1. Ca3Y (P4/nmm), (001) surface, 21.5 Å film: WC workfunction 1.6 eV